Calculated properties

hexagonal Cu2TiSeO6 (P6322) was studied in r2SCAN+rVV10, where its D_calc equals 5.27 g/cm3, its formation energy with respect to competing phases equals 294 meV atom⁻¹, its cohesive energy E_c equals 4.59 eV/atom and its DOS at E_F equals 0.12 per eV per atom.